DFT results

amorphous SiO2 surface with 4.1 OH groups per nm², band of the antisymmetric C-H stretch of CH3 bonded to N (4 modes per cell) at the reacting site after the step O-H* + O-Hf(NEtMe)3* → (O)2Hf(NEtMe)2* + HNEtMe (earlier: Hf(NEtMe)4 binds at O-H and loses NEtMe as HNEtMe), 1.5 nm² per periodic cell by rev-vdW-DF2 (remark: one small patch, and a learned potential made the glass; the product may have lower forms) -> mean length of the bonds involved in the stretch 1.107 Å
second intermediate in the aqueous cleavage of the Si-N bond of Si(NH2)3-NH2 (a cluster model of silicon nitride) by F⁻, 3 further explicit waters, etchant at 1 mol/L, associative path; at this point: adduct by B3LYP-D4/C-PCM -> internuclear distance of the scissile Si–N bond to the leaving group 2.001 Å, d(Si–F) of the new bond 1.732 Å, angle between the newly bound group and the leaving group at the reaction center 179 °
TiN (100), bare, reaction acetone → C3H5O* + H* (by C-H scission, with the H going to the surface's N), in-plane cell area 1.16 nm² by r2SCAN+rVV10 (remark: this method missed its lab check on barriers; its electronic state is in doubt) -> E_TS − E_IS, with the adsorbed state as initial state (IS) 1.15 eV, transition-state level, with the zero of energy at the separated reactants -0.18 eV
fcc aluminum, Pd–vacancy pair (VAl–PdAl), in the lowest-energy configuration along its migration path by r²SCAN (remark: a rival form or path lies close; the same calculation in PBEsol missed its lab check) -> defect relaxation volume -8.2 Å3
gaseous tetramethoxysilane (Si(OMe)4), O atom (bonded to C and Si; one of 4 alike), free molecule by r2SCAN+rVV10 -> r(O-C) 1.42 Å, r(O-Si) 1.62 Å
clean m-HfO2(-111), surface Hf atom (bonded to 6 O, and to F of the adsorbate; 1.1 Å below the adsorbate-free surface's top heavy atom; one of 2 alike) beside intact adsorbed MoF6, coverage 0.76 × 10¹⁴ cm⁻² by r2SCAN+rVV10 (remark: at best metastable, as a reacted form is lower) -> length of the shortest hafnium–oxygen bond 2.03 Å, maximum Hf–O bond length 2.28 Å, interatomic distance of the Hf-F bond (substrate to adsorbate) 2.24 Å
N2H4* decomposition to 2 NH2* on the (110) surface of molybdenum already carrying 1.7 cyclopentadienyl (Cp) groups per square nanometer, slab cell with a surface area of 1.75 nm² by harmonic transition-state theory on RPBE//rev-vdW-DF2 -> log10 of the forward rate constant in s⁻¹ at 200 °C 11.9, log10 of the forward rate constant in s⁻¹ at 300 °C 12.2, log10 of the forward rate constant in s⁻¹ at 400 °C 12.4, log10 k_b (s⁻¹ per site, unit coverages) at 300 °C -12.0
an O vacancy near the interface of amorphous SiO2 on amorphous InGaZnO4 (model 2), 5.3 Å into the amorphous SiO2 from interface 2, total charge +1, reaction: among the atoms of Si-H-Si, a step that breaks O-Si and Si-H and forms Si-Si and O-H by HSE06 (remark: one path at one site in one model; a more direct path may be much lower; an end point may not be fully relaxed; may include a change elsewhere in the stack; more than one step, with one saddle converged; the products have a lower arrangement; not checked against measurements) -> reverse barrier 1.45 eV
polar o-phase of Hf0.5Zr0.5O2 (Pca2_1) with Ge substituting 6.25% of the cations and 1.56% of the O sites left vacant without charge compensation, zero stress, single Hf15Zr15Ge2O63 SQS cell, homogeneous polarization switching with polar and spacer layers interchanged by r²SCAN (remark: not checked against measurements; another path to the same state is lower) -> ferroelectric switching barrier 56.4 meV per formula unit
Ru(0001), with a quarter layer of O in hcp hollows (2×2), C atom (bonded to 3 H and C; 2.4 Å above the adsorbate-free surface's top heavy atom) of intact adsorbed Si(OEt)4, coverage 0.99 per nm² by r2SCAN+rVV10 -> r(C-H) 1.09 Å, C-C bond distance 1.51 Å
(Ca, Si)-codoped AlN in the rocksalt structure (12.5% and 12.5% of cation sites, respectively), fully relaxed, single Al36Ca6Si6N48 SQS by r²SCAN (remark: the same calculation in r2SCAN+rVV10 missed its lab check) -> energy above the wurtzite phase 455.1 meV per formula unit
H at an interstitial site in amorphous In-Ga-Zn oxide (In:Ga:Zn = 3:1:1 at. ratio), charge: -1, H–In bonds: 1.80 Å and 2.17 Å, nearest O to H: 2.46 Å by r²SCAN (remark: a learned potential made the glass; this method's wavenumbers just missed their lab check) -> largest harmonic wavenumber of the hydrogen vibrations 1534 cm⁻¹, Bader atomic charge of H -0.45 e
diamond cubic Si (Fd-3m), interstitial Fe next to interstitial H, net spin 3 μB at charge +2 and 2 μB at charge +1, in a metastable form at charge +2 by r²SCAN (remark: one charge would lose its carrier to a band; this method missed its lab check) -> (+/2+) level relative to the valence band maximum -0.34 eV, (+/2+) level's depth below the conduction band minimum 1.12 eV
a free-standing (001) film of 6 cation layers cut from θ (C2/m) Al2O3, indexed on a 11.8 × 2.9 × 5.6 Å cell, 2×1 cell, with 1 H2O taken up on each face per 34 Å² cell by one-shot HSE06 on r2SCAN+rVV10 orbitals and geometries (remark: the same calculation in r2SCAN+rVV10 missed its lab check) -> γ_surf (mean of both faces, relative to the crystal and free H2O at 0 K) 0.8 J m⁻², adsorption energy per H2O relative to the bare film (negative if favorable) -3.326 eV
free-standing (101)-cut membrane of rutile-structured TiO2 (P42/mnm) comprising 6 cationic layers, 2×1 slab, coverage of 3 H2O per 50 Å² on each face by r2SCAN+rVV10 (remark: not checked against measurements; sensitive to the arrangement of H) -> average metal–oxygen bond distance for O bonded to 2 cations on the side with the lower vacuum level 1.83 Å, average net charge from Bader partitioning for oxygen bonded to 2 cations at the surface with the lower vacuum energy level -1.10 e, average metal–oxygen bond distance for O bonded to 3 cations on the side with the lower vacuum level 1.98 Å, average net charge from Bader partitioning for oxygen bonded to 3 cations at the surface with the lower vacuum energy level -1.19 e, average bond distance d_avg on the lower-vacuum-level face for OH coordinated by 1 cation 1.92 Å, avg. Bader charge of 1-fold cation-coordinated OH on the slab face with lower E_vac -0.61 e
tetragonal (P42/nmc) Hf0.5Zr0.5O2 with Ga on 12.5% of the cation sites and compensating vacancies on 3.12% of the O sites, clamped to the polar phase's (001) plane at 0% biaxial strain, in its own lowest orientation, one quasi-random Hf14Zr14Ga4O62 cell by HSE06 on r2SCAN+rVV10 geometries (remark: not checked against measurements; the tetragonal cell is distorted, and is tetragonal only on average) -> calculated electronic band gap (counting any defect levels) 5.4 eV
reaction MoOCl4* + Si* → MoOCl3* + SiCl* on Si-terminated tetragonal MoSi2(112) precovered with 16.9 Si per nm², slab cell with a surface area of 1.24 nm² by optB88-vdW//rev-vdW-DF2 (remark: the same calculation in rev-vdW-DF2 missed its lab check on clean surfaces' barriers; the surface itself rearranges; the layer rearranges into a lower form than its reference; the layer has a lower arrangement that the search missed; the barrier may be too high, as the path starts above the reactants' lowest state; the barrier may be too low, as DFT didn't follow the whole path; DFT didn't follow the whole path) -> transition-state energy relative to the separately adsorbed reactants 1.18 eV
clean surface of InGaZnO4 in the amorphous phase, C atom (in CH3; bonded to 3 H, and to In of the surface) of reacted AlMe3 (split into C2H6Al (on O and Zn) and CH3 (on In)), coverage 0.86 × 10¹⁴ cm⁻² by r2SCAN+rVV10 (remark: one small patch, and a learned potential made the glass; other products may be lower) -> r(C-H) 1.09 Å, bond length between adsorbate C and surface In 2.16 Å, height h above the top non-H atom of the adsorbate-free slab 1.0 Å
the gas-phase reaction Ti(MeCp)(NMe2)3 → Ti(MeCp)H(NMe2)2 + MeN=CH2 by ωB97M(2)//PBE0-D3(BJ) (remark: not checked against measurements) -> ΔH‡ (298 K), one step 212.3 kJ mol⁻¹
bare CoSi2(111) slab whose topmost trilayer is Si–Co–Si, surface Si atom (bonded to 3 Co and 3 Si, and to N of the adsorbate; 0.1 Å below the adsorbate-free surface's top heavy atom) beside intact adsorbed NH2, coverage 0.91 × 10¹⁴ cm⁻² by r2SCAN+rVV10 -> length of the shortest silicon–cobalt bond 2.22 Å, maximum Si–Co bond length 2.34 Å, lower end of the Si–Si bond-length range 2.55 Å, largest bond length d(Si–Si) 2.60 Å, interatomic distance of the Si-N bond (substrate to adsorbate) 1.77 Å
bcc tantalum, diffusion of the Ru_Ta-V_Ta complex, path: the lowest for long-range travel by PBEsol -> migration barrier 1.86 eV
gas-phase reaction SiBr3CH3 → SiBr2CH2 + HBr by ωB97M(2)//PBE0-D3(BJ) -> enthalpy of reaction at 298 K 332.8 kJ mol⁻¹
clean W(110) surface, tetrakis(dimethylamido)hafnium adsorbed on a full inhibitor layer of butylphosphonic acid (bound by BuPO3H2 → PC4H10O3* + ½ H2; 5.4 per nm²), in-plane cell area 1.48 nm² by transition-state theory on rev-vdW-DF2//r2SCAN+rVV10 (remark: not checked against measurements; with estimated vibrations) -> log10(k_des/s⁻¹) for molecular desorption at 150 °C 12.8
single Ru adatom on θ-TaN(0001), with a full layer of NH in the places of the next N, without surface reaction by r2SCAN+rVV10 (remark: this method missed its lab check; the program warned about an electronic state; the slab's magnetism may be an artefact; an idealized termination) -> adatom binding energy E_b, free-atom reference (positive = bound) 2.52 eV